the gas-phase protolysis Pt(CH3)CpF2 + HF → PtCpF3 + CH4 was studied in ωB97M-V//ωB97X-D3(BJ) (remark: this method missed its lab check on transition metals' reaction enthalpies), where its reaction enthalpy at 298 K equals 63.7 kJ/mol, its Gibbs energy of reaction at 100 °C and 1 bar equals 64.9 kJ/mol, its Gibbs energy of reaction at 200 °C and 1 bar equals 65.1 kJ/mol, its Gibbs energy of reaction at 300 °C and 1 bar equals 65.6 kJ/mol and its Gibbs energy of reaction at 400 °C and 1 bar equals 66.1 kJ/mol.

Fe on Ga's site with added H near the interface of SiO2 on the polar faces of GaN (3.2 Å into the GaN from interface 1, the Ga face, (0001), of GaN against SiO2) was studied in hybrid DFT (HSE06) (remark: one site in one model; its depth differs with its charge), where its net spin moment (charge state +1) equals 5 μB and its largest Hirshfeld spin of one atom, on Fe (charge state +1) equals 4.00 μB.

a 5-atom Rh cluster on bare monoclinic WO3(001) (lowest flat-lying form) was studied in r²SCAN+rVV10 (remark: may include a change of the surface itself; the flat form isn't level), where its shortest Rh-Rh distance within the cluster equals 2.32 Å, its shortest distance to a surface O atom equals 2.09 Å, its net Bader charge on the cluster equals 1.63 e, its net Hirshfeld spin moment on the cluster equals 4.7 μB and its adhesion energy against the free cluster frozen in this shape (positive if bound) equals 5.98 eV.

Within DFT (PBEsol), polar orthorhombic (Pca21) HfO2 with Gd on 6.25% of the cation sites and compensating vacancies on 1.56% of the O sites ((001) film at +1% biaxial strain, one quasi-random Hf30Gd2O63 cell, uniform polarization reversal with oxygen crossing the cation planes, through Pbcm) (remark: the same calculation in r2SCAN+rVV10 missed its lab check; real films switch at far lower fields) is found to have an intrinsic coercive field from the path's steepest slope (forward) of 18.0 MV/cm and an intrinsic coercive field from the path's steepest slope (backward) of 17.9 MV/cm.

Within transition-state theory on PBEsol with r²SCAN+rVV10's prefactor, a lone Al adatom on an Pd-doped Al(111) surface (1/4 of top-layer sites substituted) (remark: not checked against measurements; the added element's arrangement is assumed; the prefactor is assumed, and may be tenfold off) is found to have a rate per path of exchange with a surface atom (25 °C) of 1.1e+08 s⁻¹, a rate per path of exchange with a surface atom (100 °C) of 1e+09 s⁻¹, a rate per path of exchange with a surface atom (250 °C) of 1.3e+10 s⁻¹ and a rate per path of exchange with a surface atom (400 °C) of 5.5e+10 s⁻¹.

An ordered monolayer of the amine C12H27N (R-NH2 → RNH2*, R = dodecyl) on bare Ta(110) surface (3.72 molecules per nm², 2 per cell) was studied in optB88-vdW on rev-vdW-DF2 geometries (remark: this kind of calculation missed its lab check; such changes were mostly too negative; noisy by about 0.05 eV), where its change in work function on coating equals -2.58 eV.

A C atom (in C2H5; bonded to 2 H and C, and to 3 Co of the surface; one of 2 alike) of the adsorbed product of the step ZnEt* → Zn* + Et* (earlier: ZnEt2 dissociates at its bond to Et) on clean Co(0001) surface (coverage 1.19 per nm²) was studied in r²SCAN on r²SCAN+rVV10 geometries (remark: the product may have lower forms), where its Bader charge of C (ground state) equals -0.41 e, its Bader charge of C (with the core hole, counting its charge) equals -1.15 e, its adsorbate's gain of Bader electrons with the core hole (which overstates the charge transfer) equals 0.70 and its range of the initial-state C 1s shifts over the like atoms (highest less lowest) equals 0.11 eV.

a single Ag adatom on TiN(111), with a full layer of NH in the places of the next N was studied in transition-state theory on rev-vdW-DF2 with r²SCAN+rVV10's prefactor (remark: the same calculation in r2SCAN+rVV10 missed its lab check on barriers; an idealized termination; only a scale, as the barrier is under 3 kT), where its rate per path of hopping in the easiest direction (25 °C) equals 2.7e+11 s⁻¹, its rate per path of hopping in the easiest direction (100 °C) equals 3.2e+11 s⁻¹, its rate per path of hopping in the easiest direction (250 °C) equals 3.9e+11 s⁻¹ and its rate per path of hopping in the easiest direction (400 °C) equals 4.3e+11 s⁻¹.